DFT results

Q: What does LDA on r2SCAN+rVV10 geometries give for N in place of O at the 180° domain wall on (11-20) in R3c LiNbO3 (the Y wall, charge -1, defect at (0.625, 0.875, 0.25) of the non-polar parent's rhombohedral cell, one defect per 82 Å² of wall) (remark: not checked against measurements)?
A: The pristine-wall migration barrier for the same area of wall is 0.141 eV.

Q: What does PBEsol on r2SCAN+rVV10 geometries give for Si in place of Al at the 180° domain wall on (10-10) in wurtzite AlN (the zigzag inversion boundary IDB*, at +2% biaxial strain across the polar axis, charge +1, one defect per 93 Å² of wall, wall moving held flat) (remark: not checked against measurements)?
A: The pristine-wall migration barrier for the same area of wall is 2.288 eV.

Q: What does HSE06 on r2SCAN+rVV10 geometries give for a N vacancy at the 180° domain wall on (21-30) in wurtzite GaN (IDB* inversion domain boundary, kinks every 2½ unit cells, wall step by motion of these kinks, defect charge +1, 1 defect per 87 Å² of wall) (remark: not checked against measurements)?
A: The pristine-wall migration barrier for the same area of wall is 1.137 eV.

Q: What does LDA on r2SCAN+rVV10 geometries give for substitutional lanthanum at the Hf site in the 180° polarization domain wall lying on (010) in Pca2_1 Hf0.5Zr0.5O2 (with the tetragonal pattern kept and the polar layers in register, cations ordered in planes that alternate along c, at +1% biaxial strain across the polar axis, charge -1, defect at (0, 0, 0) of the non-polar parent's cell, one defect per 53 Å² of wall, wall moving with oxygen staying in its cation tetrahedron) (remark: not checked against measurements)?
A: The pristine-wall migration barrier for the same area of wall is 0.138 eV.

Task: estimate the r2SCAN+rVV10 result for O_N at the 180° domain wall parallel to (21-30) in hexagonal wurtzite AlN (kinked IDB* (one kink per 2½ cells) advancing by kink motion, -2% biaxial strain in the plane normal to the polar axis, defect charge +1, wall area per defect 81 Å²) (remark: not checked against measurements).
Answer: pristine-wall migration barrier for the same area of wall 1.251 eV

Task: estimate the HSE06 on r2SCAN+rVV10 geometries result for La substituting for Hf paired with an O vacancy at the 180° domain wall on (010) in polar orthorhombic (Pca2₁) HfO2 (Pbca-type DW (tetragonal-mode reversal, no polar-layer shift), charge state +1, complex at (0, 0, 0) and (-0.25, -0.25, -0.25) of the nonpolar parent, 3-coordinate O site, 53 Å² of DW per complex, DW migration with O crossing the cation plane) (remark: not checked against measurements).
Answer: pristine-wall migration barrier for the same area of wall 0.930 eV

Q: What does r2SCAN on r2SCAN+rVV10 geometries give for substitutional fluorine at the O site in the 180° polarization domain wall lying on (010) in Pca2_1 Hf0.5Zr0.5O2 (Pbca-like wall with tetragonal mode reversed and polar layers in registry, layered cation order along c, q = +1, defect at (0.25, 0.75, 0.25) in the nonpolar parent cell, 3-fold coordinated O site, one defect per 53 Å² of wall, wall motion with O passing through the cation plane) (remark: not checked against measurements)?
A: The pristine-wall migration barrier for the same area of wall is 0.774 eV.

Q: What does HSE06 on r2SCAN+rVV10 geometries give for N in place of O at the 180° domain wall on (010) in polar orthorhombic (Pca21) HfO2 (with the tetragonal pattern reversed and the polar layers in register, which is locally Pbca, at +1% biaxial strain across the polar axis, charge -1, defect at (0.25, 0.75, 0.25) of the non-polar parent's cell, 3-fold O site, one defect per 53 Å² of wall, wall moving with oxygen crossing the cation plane) (remark: not checked against measurements)?
A: The pristine-wall migration barrier for the same area of wall is 0.973 eV.

Task: estimate the PBEsol on r2SCAN+rVV10 geometries result for Y in place of Hf at the 180° domain wall on (010) in polar orthorhombic (Pca21) Hf0.5Zr0.5O2 (with the tetragonal pattern reversed and the polar layers in register, which is locally Pbca, cations ordered in planes that alternate along c, charge -1, defect at (0, 0, 0) of the non-polar parent's cell, one defect per 53 Å² of wall, wall moving with oxygen crossing the cation plane) (remark: not checked against measurements).
Answer: pristine-wall migration barrier for the same area of wall 0.729 eV

Task: estimate the r2SCAN+rVV10 result for H⁺ bound to O at the 180° (010) domain wall in orthorhombic Pca2_1 HfO2 (4-coordinate O site, defect at (0.25, 0.25, 0.25) of the nonpolar prototype cell, charge state +1, one per 53 Å² of a Pbca-type wall that reverses the tetragonal pattern, keeps polar-layer registry and moves with O crossing the cation plane) (remark: not checked against measurements).
Answer: pristine-wall migration barrier for the same area of wall 0.826 eV